Computed values

Within RPBE at r2SCAN's lattice, a bismuth substitutional paired with an interstitial nitrogen atom in Si (charge +1, Cs symmetry, local vibrational mode: the 2nd highest of 3) is found to have a harmonic wavenumber for a supercell of 64 lattice sites with single-k-point sampling of 748 1/cm. Within DFT (PBEsol), the band of the C-H stretch of CH3 bonded to N (one mode per cell) at the reacting site after the step O-H* + SiMe3(NMe2) → O-SiMe2(NMe2)* + CH4 on SiO2 (amorphous, surface OH: 4.1 nm⁻²) (1.5 nm² cell) (remark: such values missed their lab check in r2SCAN+rVV10; one small patch, and a learned potential made the glass; the product may have lower forms) is found to have an ω_harm of 3004 1/cm.